Calculated properties

| Crystal | System | Functional | Remark | Thermochemical threshold at 0 K [eV] |
|---|---|---|---|---|
| gas-phase ion-pair formation e⁻ + AlCl2(OPh) → AlCl2⁺ + OPh⁻ + e⁻ | - | ωB97M-V//ωB97X-D3(BJ) | not checked against measurements | 9.68 |
| the gas-phase dissociative electron attachment e⁻ + SiMe3Br → SiMe3 + Br⁻ | - | B2GP-PLYP-D3(BJ)//ωB97X-D3(BJ) | not checked against measurements | 1.05 |
| dissociative electron ionisation of an isolated TaCl(NH$_2$) molecule giving neutral Ta(NH$_2$), Cl⁺ and 2 outgoing electrons | - | PBE0-D3(BJ)//ωB97X-D3(BJ) | not checked against measurements; a ground state's spin is unsure | 17.97 |
| F⁺ + Zn + 2e⁻ channel in the electron ionization of gas-phase ZnF | - | CCSD(T)//ωB97X-D3(BJ) | not checked against measurements | 20.27 |
| gas-phase dissociative electron attachment e⁻ + In(NEtMe)2 → In(NEtMe)⁻ + NEtMe | - | B2GP-PLYP-D3(BJ)//ωB97X-D3(BJ) | not checked against measurements | 0.54 |
| the gas-phase ion-pair formation e⁻ + SnCl2(NMe2)2 → SnCl2(NMe2)⁻ + NMe2⁺ + e⁻ | - | ωB97M-V//ωB97X-D3(BJ) | not checked against measurements; a ground state's spin is unsure; the ion is taken intact, though it has a lower isomer | 7.83 |
| the gas-phase dissociative ionization e⁻ + V(OMe) → V⁺ + OCH3 + 2 e⁻ | - | r²SCAN-D4//ωB97X-D3(BJ) | not checked against measurements | 10.74 |
| the gas-phase dissociative ionization e⁻ + HfF2(NH3) → HfF2 + NH3⁺ + 2 e⁻ | - | r²SCAN-D4//ωB97X-D3(BJ) | not checked against measurements; the spin-orbit correction may lower a closed shell slightly too much | 10.91 |
| gas-phase ion-pair formation e⁻ + ZnCl2(NCMe) → ZnCl2⁻ + MeCN⁺ + e⁻ | NCMe: acetonitrile | PBE0-D3(BJ)//ωB97X-D3(BJ) | not checked against measurements | 11.27 |
| gas-phase dissociative ionization e⁻ + GeMe3(SiH3) → GeMe2(SiH3)⁺ + CH3 + 2 e⁻ | - | PBE0-D3(BJ)//ωB97X-D3(BJ) | not checked against measurements | 9.71 |
| formation of the PH$_3$⁺/TaCl$_5$⁻ ion pair in electron collisions with free TaCl$_5$(PH$_3$) molecules | - | PBE0-D3(BJ)//ωB97X-D3(BJ) | not checked against measurements | 7.91 |
| dissociative electron ionisation of an isolated NbBr$_5$ molecule giving neutral NbBr$_4$, Br⁺ and 2 outgoing electrons | - | PBE0-D3(BJ)//ωB97X-D3(BJ) | not checked against measurements | 13.94 |
| dissociative electron ionisation of an isolated RhO$_2$ molecule giving neutral RhO, O⁺ and 2 outgoing electrons | - | B2GP-PLYP-D3(BJ)//ωB97X-D3(BJ) | not checked against measurements | 18.42 |
| gas-phase dissociative ionization e⁻ + TiF2(NMe2) → TiF(NMe2) + F⁺ + 2 e⁻ | - | PBE0-D3(BJ)//ωB97X-D3(BJ) | not checked against measurements | 23.84 |
| the gas-phase dissociative ionization e⁻ + MoH2Cl → MoHCl⁺ (rearranged) + H + 2 e⁻ | - | r²SCAN-D4//ωB97X-D3(BJ) | not checked against measurements | 10.81 |
| gas-phase dissociative ionization e⁻ + MgH(OiPr) → MgH + OiPr⁺ (rearranged) + 2 e⁻ | - | r²SCAN-D4//ωB97X-D3(BJ) | not checked against measurements | 9.63 |